WO$_3$ (tungsten trioxide) in Pbcm, -1.5% uniaxial strain along [100]
functional: DFT-HSE06
theoretical minimum direct band gap: 2.747 eV
experiment: unstrained WO3 (P21/c): smallest direct gap 3.5 eV (direct optical gap, photoelectrochemical)

MgPbF$_6$ in Fm-3m
functional: DD-r2SCANH
theoretical minimum direct band gap: 9.166 eV

Li$_2$CuP in F-43m
functional: B3LYP
theoretical minimum direct band gap: 2.818 eV

Mg2CdO3 in Cmcm
functional: N12-SX
theoretical minimum direct band gap: 4.273 eV

Cd$_5$ZnTe$_6$ in P3m1
functional: B3LYP+SOC
theoretical minimum direct band gap: 1.455 eV

GeSiO4 in Cmmm, at 4 GPa
functional: DFT-HSE06
theoretical minimum direct band gap: 5.467 eV

RbNaS in F-43m
functional: DFT-HSE06
theoretical minimum direct band gap: 3.204 eV

KRbNa$_2$ZrTe$_4$ in P2
functional: DFT-PBEsol
theoretical minimum direct band gap: 1.637 eV

CsRb2TaSe4 in I-42m
functional: evGW@r2SCAN
theoretical minimum direct band gap: 4.447 eV

RbLi2AsBr6 in R-3
functional: DFT-HSE06
theoretical minimum direct band gap: 4.023 eV

InAl$_3$AsSb$_3$ in Cm
functional: PBE0-1/3
theoretical minimum direct band gap: 2.050 eV

AuAsO$_2$ in P2$_1$/m
functional: DD-RSH-CAM
theoretical minimum direct band gap: 3.248 eV

Cd$_2$HgZnS$_4$ in P-4m2, on the lattice of Cd2HgZnSe4
functional: DFT-HSE06
theoretical minimum direct band gap: 1.423 eV

Ga$_3$BP$_4$ in R3m, -2% uniaxial strain along [0001]
functional: GW (G0W0@HSE06)
theoretical minimum direct band gap: 1.761 eV

CdZn$_2$S$_2$Se in C222
functional: HISS
theoretical minimum direct band gap: 2.396 eV

NaClF$_2$ in P6$_3$/mmc
functional: evGW0@PBEsol
theoretical minimum direct band gap: 7.203 eV

Zn2SnSe4 in I-4, at 6 GPa
functional: DFT-HSE06
theoretical minimum direct band gap: 1.871 eV

Cu2InAlOSe3 in P1
functional: DFT-HSE06
theoretical minimum direct band gap: 0.996 eV

Ba2HfS2Se2 in I4/mmm
functional: DFT-HSE06
theoretical minimum direct band gap: 1.444 eV

ZnPSe$_2$S in P-1
functional: DD-RSH-CAM
theoretical minimum direct band gap: 3.141 eV

HgZn2Te3 in P3m1, +3.6% shear strain between [1-100] and [11-20]
functional: DFT-HSE06
theoretical minimum direct band gap: 0.975 eV
energy difference ΔE with respect to the unstrained lattice: 2.813 meV per atom
τ: 0.805 GPa

RbK2LaBr6 in #146, (0001)-plane biaxial strain: +1%
functional: DFT-PBEsol
theoretical minimum direct band gap: 4.161 eV

Sn2Pb2S2TeSe in Pm, -1.2% uniaxial strain along [100]
functional: evGW0@r2SCAN
theoretical minimum direct band gap: 1.336 eV

YCuSSe in Cmm2
functional: r2SCAN+SOC
theoretical minimum direct band gap: 1.251 eV